Compound	Space group	Case	Theory	Surface energy γ [J m-2]
BaAl4	I4/mmm	(110) surface	DFT-PBE	0.9
Ti2IrAu2 intermetallic	I4/mmm, no. 139	(0 0 1) face	r2SCAN+rVV10	1.2